DFT results

| crystal | space group | method | volume [Å³ per atom] |
|---|---|---|---|
| Mg2CdTe3 (magnesium cadmium telluride) | #9 | r2SCAN meta-GGA | 34.3 |
| InGa3Se4 (indium gallium selenide) | #221 | optB88-vdW | 23.0 |
| Y3In2N5 (yttrium indium nitride) | #71 | DFT (PBEsol) | 13.7 |
| In4Al2P3Sb2As | R3 | DFT (PBEsol) | 26.8 |
| Eu2NiCuAl4 | Pm | r2SCAN meta-GGA | 19.8 |
| CdHg2SeTe2 | #5 | r2SCAN meta-GGA | 31.5 |
| Cd4HgS4Te | #44 | PET-OMat-S+D3(BJ) (machine-learned potential) | 27.1 |
| Nb2IrAl3 intermetallic | #194 | BEEF-vdW | 15.7 |
| Sc8Co3Au3Cu2 intermetallic | #139 | PET-OMat-S (machine-learned potential) | 17.6 |
| RuFeP2 (ruthenium iron phosphide) | #26 | r2SCAN meta-GGA | 12.3 |
| V3Zn3Al | P63/m | DFT (PBEsol) | 13.5 |
| TbPd2Ge2 | I4/mmm | PET-OMat-S (machine-learned potential) | 18.6 |
| NaRuO3 (sodium ruthenium oxide) | #12 | DFT (PBEsol) | 11.8 |
| USeTe | #62 | r2SCAN meta-GGA | 26.7 |
| Cs2RbGaF6 (cesium rubidium gallium fluoride) | #225 | PET-OMat-S (machine-learned potential) | 20.3 |
| BaBiS2F | #129 | r2SCAN meta-GGA | 24.9 |